Calculated properties

According to Boltzmann equation in PET-MAD, on a structure that the potential relaxed and DFT didn't, Tl5AlO4 (thallium aluminum oxide) (P21/c) (temperature: 300) has a MLIP-BTE average phonon linewidth normalized by frequency at room temperature of 14.86 %.
At the DFT (r2SCAN) level, TaWMo2 intermetallic (Fm-3m) shows a mean atomic volume of 16.2 Å^3/atom.
According to r2SCAN+U with the gap of HSE06, with independent particles, pseudolyonsite (copper(II) orthovanadate) has a thin-film extinction coefficient (k) at λ = 193 nm of 1.14 and a real part of the film's complex refractive index at 193 nm of 2.46.
According to DFT (r2SCAN), scheelite-type lithium scandium tetrafluoride (temperature: 300) has a c-axis lattice thermal conductivity at room temperature from the Boltzmann transport equation with r2SCAN of 5.25 W/(m·K).
According to DFT (r2SCAN), Sc4ZrN4 (scandium zirconium nitride) (I4/m) has an enthalpy of formation of -1.89 eV/atom.
At the DFT (r2SCAN) level, Cu2ZnSiTe3S (Cm) shows a mass density of 5.46 g/cm^3, an energy above the lowest-energy combination of other phases of 48 meV per atom and an atomisation energy per atom of 3.27 eV/atom.
At the DFT (r2SCAN) level, MgMo2N3 (P63/mmc) shows an enthalpy of formation of -0.82 eV/atom.
According to DFT (r2SCAN), Sc4TiN5 (scandium titanium nitride) (I4/m) has a magnetization M of 0.00 Bohr magnetons per atom.
According to r2SCAN+D4, ScGeTe3 (P21/m) has a mass density of 5.55 g/cm^3, an energy above the lowest-energy combination of other phases of 73 meV per atom and a total density of states (TDOS) at EF of 0.37 per eV per atom.
According to DFT (r2SCAN), Cu5Te4 (Pmm2) (wavelength: 633, thickness: 10) has a 633 nm reflectivity contrast between light polarizations of 37 points.
At the r2SCAN+rVV10 level, the (112) surface of Mo3Sb4AsTe2 (I4/mmm) shows a work function Φ of 4.61 eV.
At the hybrid DFT (HSE06) level, SrMg2Ga2N4 (P4/m) shows a theoretical smallest direct band-gap energy Eg,dir of 2.87 eV.
At the r2SCAN+D4 level, BiAsO3 (P-1) (remark: without LO-TO splitting) shows a highest optical phonon frequency at Γ of 745 1/cm.
At the strained cells' levels (r2SCAN, without spin-orbit coupling) level, Ba4ZnGa12Ge4P6 (I-43m) (temperature: 600, bands: hse06, carriers: electrons, doping: 19) shows a deformation potential constant E1 for electrons of 1.1 eV.
According to DFT (r2SCAN), Hf2GaC (P63/mmc) has a ρel-ph (T = 300 K, lowest-resistivity direction) of 14.07 uOhm cm, a resistivity anisotropy ρ_max/ρ_min of 5.25, a r2SCAN electron-phonon resistivity at 77 K in the Ziman approximation of 3.36 uOhm cm, a temperature coefficient of the phonon-limited resistivity at room temperature in r2SCAN of 0.371 % per K, a Drude relaxation time at room temperature (r2SCAN) of 13.9 fs and an unscreened plasma frequency ωp from the r²SCAN functional of 4.27 eV.
In the lab, LiLuF4 (scheelite, I41/a) shows a refractive index of 1.468 (at 632.8 nm, in the basal plane, 300 K). According to r2SCAN, of the electrons alone, at long wavelengths, LiLuF4 (lithium lutetium fluoride) (I41/amd) has an optical anisotropy Δn of 0.022 and an index of refraction (n) of 1.471.
According to hybrid DFT (HSE06), Ba8HfTi7O24 (barium hafnium titanium oxide) (I4mm) has a theoretical band gap in the presence of spin-orbit coupling of 3.39 eV, a mass density of 6.34 g/cm^3 and an energy above the lowest-energy combination of other phases of 6 meV per atom.
According to DFT (r2SCAN), Dy6MoO12 (dysprosium molybdenum oxide) (P21/c) has an enthalpy of formation of -3.56 eV/atom.
At the the Bethe-Salpeter equation for an X-ray absorption spectrum (on r2SCAN's bands) level, CF4 (carbon tetrafluoride) (I-43m) shows a BSE-calculated cross-section σ at the first peak of the fluorine K-edge NEXAFS spectrum of 3.68 Mb.
According to DFT (r2SCAN), RaNbO3 (radium niobium oxide) (P63/mmc) has a minimum ħω_p over polarizations of 2.12 eV, a ratio of the two largest principal plasma energies (smaller/larger) of 0.68, a total solar absorptance of a smooth, flat surface of 74 %, a daylight transmittance at a film thickness of 10 nm of 89 %, a LSPR quality factor −ε′/ε″ (λ = 633 nm) of 0.00 and a reflectivity at 633 nm of 10 %.
According to RPBE, Dy6MgSc2HfS14 (P2/m) (compare: mixture) (remark: 4f levels left out) has a GGA-RPBE atomic volume of 21.96 Å^3/atom and a RPBE enthalpy of formation ΔHf at 0 K of -1.847 eV/atom.
At the DFT (r2SCAN) level, CuAgP4 (copper silver phosphide) (P21) (temperature: 300) shows a c-axis lattice thermal conductivity at room temperature from the Boltzmann transport equation with r2SCAN of 1.07 W/(m·K).
At the r2SCANh level, LaNF2 (Immm) shows a theoretical smallest direct band-gap energy Eg,dir of 2.39 eV, a theoretical band gap in the presence of spin-orbit coupling of 2.23 eV, a mass density of 3.75 g/cm^3 and an energy above the lowest-energy combination of other phases of 268 meV per atom.
According to hybrid DFT (HSE06), BaHCl (P4/nmm) has a theoretical Eg of 4.44 eV.